Cs5RuO4F2 (Amm2); r2SCAN+rVV10; mean atomic volume: 25.1 A^3/atom
Ba3Sr5Ti8O24 (P4/mmm); r²SCAN; r2SCAN band gap without spin-orbit coupling: 2.22 eV
Zr4Ir (I4/m); r²SCAN; reflectance at a wavelength of 450 nm: 54 %; reflectance at a wavelength of 550 nm: 58 %; reflectance at a wavelength of 633 nm: 60 %; reflectance at a wavelength of 650 nm: 61 %
Y6Ge2PS3 (C2/m); r²SCAN (remark: metallic, and in good metals electrons carry most of the heat); Pugh's ductility index (B/G): 1.45; speed of longitudinal sound waves: 5.69 km s⁻¹; transverse acoustic velocity: 3.41 km s⁻¹; v_m: 3.77 km s⁻¹; Debye temperature (Θ_D): 394 K; minimum lattice thermal conductivity: 0.86 W/m-K
Pd8Se (P-62m); r²SCAN; average volume of palladium atoms by Bader partitioning: 15.4 Å³; average volume of selenium atoms by Bader partitioning: 14.8 Å³
Nb12Sn3As (Pmmm); r²SCAN; average volume of niobium atoms by Bader partitioning: 17.1 Å³; average volume of tin atoms by Bader partitioning: 22.1 Å³; average volume of arsenic atoms by Bader partitioning: 20.3 Å³
Sr2Au3Sn4Bi (P-4m2); r²SCAN; unscreened free-electron (Drude) plasma energy: 3.44 eV; minimum principal-axis bare plasma energy ħω_p,min: 1.81 eV; lowest-energy plasmon: 11.65 eV; −Re(ε)/Im(ε) at a wavelength of 633 nm: 0.08; percentage of solar radiation absorbed by an opaque slab: 39 %; visible light transmittance of a 10 nm film: 22 %
HfAg2Zn9 (R-3m); r²SCAN; product of resistivity and electron mean free path along the least favourable axis: 26.1 ×10⁻¹⁶ Ω m²
Sc6Zn5In (Immm); r²SCAN; average net Bader charge per Sc atom: 1.43 e; average net Bader charge per Zn atom: -1.41 e; average net Bader charge per In atom: -1.53 e
PbTcO3 (Fd-3m); r²SCAN; 6s-projected electron count per Pb site in the occupied bands: 1.8; band center ε_6s − E_F of occupied Pb states: -7.48 eV; 6p-projected electron count per Pb site in the occupied bands: 1.2; band center ε_6p − E_F of occupied Pb states: -3.60 eV; 4d-projected electron count per Tc site in the occupied bands: 4.6; band center ε_4d − E_F of occupied Tc states: -4.32 eV
Y2Co5Ga2 (R-3m); r²SCAN; volume magnetization μ_0M: 0.22 T; DOS spin polarization at E_F: -19 %
Ba6Ag5 (Immm); r²SCAN; C44: 7.5 GPa; C55: 12.9 GPa; C66: 8.5 GPa
RbNbNiS3 (P21/m); r²SCAN; interband part of Im ε(ω) at a photon energy of 0.5 eV: 16; interband part of Im ε(ω) at a photon energy of 0.75 eV: 6.0; interband part of Im ε(ω) at a photon energy of 1 eV: 5.6; interband part of Im ε(ω) at a photon energy of 1.25 eV: 3.7; interband part of Im ε(ω) at a photon energy of 1.5 eV: 4.9; interband part of Im ε(ω) at a photon energy of 2 eV: 6.7
LaMg11Ni (C2/m); r²SCAN; B_0: 44 GPa
Cs3Nb2OCl10 (I4/mmm); r2SCAN+rVV10; 3p-projected electron count per Cl site in the occupied bands: 5.5; mean energy of the filled chlorine 3p states measured from the valence band edge: -3.70 eV
BaCrS3 (Pnma); r²SCAN; average net Bader charge per Ba atom: 1.55 e; average net Bader charge per Cr atom: 1.39 e; average net Bader charge per S atom: -0.98 e